Simulation summary

Q: What does r2SCAN meta-GGA give for AuAs2 [C2/c]?
A: The ε″ (interband, 3 eV) is 17 and the ε″ (interband, 5 eV) is 9.1.

Task: estimate the r2SCAN+U result for V2CoHgO7 [C2, monoclinic].
Answer: calculated Eg^dir 2.06 eV and calculated band gap with SOC 1.88 eV

Task: estimate the r2SCAN+rVV10 result for HfInSe2 [R3m, rhombohedral].
Answer: occupation n_5s per In atom 1.7, mean energy of the filled indium 5s states measured from the Fermi level -4.30 eV, occupation n_5p per In atom 1.3, occupation n_5d per Hf atom 2.8, occupation n_4p per Se atom 4.5 and mean energy of the filled selenium 4p states measured from the Fermi level -4.01 eV

Q: What does r2SCAN+rVV10 shifted to the HSE06 gap give for CsRbAu4P2 [I-4m2]?
A: The ordinary-ray index of refraction at a wavelength of 589 nm is 3.75 and the refractive index n in the crystallographic c direction at λ = 589 nm is 6.02.

Task: estimate the r2SCAN meta-GGA result for AgPd2Sc2 [C2/c, monoclinic].
Answer: ħω_p 3.33 eV, rms electron group velocity at EF 3.73 ×10⁵ m/s, product of resistivity and mean free path 17.8 ×10⁻¹⁶ Ω m², minimum plasma energy ħω_p 2.47 eV, max. plasma freq. 4.11 eV and ρ × λ (best axis) 12.7 ×10⁻¹⁶ Ω m²

Task: estimate the r2SCAN meta-GGA result for RuSc3Si3 [C2/m, monoclinic].
Answer: bare Drude plasma energy 2.40 eV, lowest bare plasma energy over all polarisations 2.20 eV, lowest bulk plasmon energy 17.09 eV, solar absorptance αs (opaque) 50 %, visible transmittance T_vis at a film thickness of 10 nm 29 % and width of the hyperbolic region 0.00 eV

Task: estimate the r2SCAN meta-GGA result for UCr2Rb2O10 [P-1, triclinic].
Answer: n-type DOS effective mass 27 m0, conduction band effective density of states Nc at 300 K 3.4e+21 cm⁻³, energy distance from the lowest conduction band to the next 0.00 eV, m*_DOS,h 15 m0, effective density of states for holes at T = 300 K 1.4e+21 cm⁻³ and splitting of the top two valence bands 0.03 eV

Task: estimate the r2SCAN meta-GGA result for Au3Ba4Br [Cmmm, orthorhombic].
Answer: spectral position of the reflectivity minimum 460 nm and reflectance R(λ_dip) 5 %

Task: estimate the r2SCAN meta-GGA result for In2RuLi [Fm-3m, cubic].
Answer: CIELAB lightness L* 78, color coordinate a* 4, CIELAB b* (+ yellow, − blue) 2 and C* (CIELAB color) 4

Q: What does r2SCAN meta-GGA give for NiTbSi2 [Cmcm, orthorhombic]?
A: The zz component of the Ni electric-field-gradient tensor in its principal axis system is -0.58 ×10²¹ V/m², the Ni-site field-gradient asymmetry parameter is 0.41, the unsigned quadrupole coupling constant (QCC) of Ni is 2.26 MHz and the position of the highest-frequency peak in the nickel NQR spectrum is 1.16 MHz.

Task: estimate the r2SCAN meta-GGA result for AlRhCoZr [F-43m, cubic].
Answer: real part ε1 of the complex permittivity for 633 nm light 13 and imaginary part of the dielectric function at 633 nm 16

Task: estimate the r2SCAN meta-GGA result for LaCuMgSe3 [P21/m].
Answer: n-type DOS effective mass 0.59 m0, conduction band effective density of states Nc at 300 K 1.1e+19 cm⁻³, energy distance from the lowest conduction band to the next 0.33 eV, mh 1.2 m0, m*_DOS,h 2.5 m0 and effective density of states for holes at T = 300 K 1e+20 cm⁻³

Task: estimate the r2SCAN+SOC result for CrNa2O4 [Cmcm, orthorhombic].
Answer: spin-splitting energy ΔE (VB) 0.00 meV, valence-band spin-splitting constant 0.00 eV Å, SOC-induced conduction-band spin splitting 0.00 meV and SOC-induced spin-splitting parameter α (conduction band) 0.00 eV Å

Q: What does r2SCAN+rVV10 give for C12H22O4Pb [P-1, triclinic]?
A: The occupation n_6s per Pb atom is 1.9, the mean energy of the filled lead 6s states measured from the valence band edge is -4.96 eV, the occupation n_6p per Pb atom is 0.9, the mean energy of the filled lead 6p states measured from the valence band edge is -3.18 eV, the occupation n_1s per H atom is 0.7 and the mean energy of the filled hydrogen 1s states measured from the valence band edge is -4.41 eV.

Q: What does r2SCAN+rVV10 give for GaMgRb2Sb2 [Ibam, orthorhombic]?
A: The atomic volume is 33 Å^3/atom.

Task: estimate the r2SCAN meta-GGA result for InZn6Sr12 [Im-3, cubic].
Answer: elastic modulus c11 29.1 GPa, elastic modulus c12 13.7 GPa and elastic modulus c44 11.1 GPa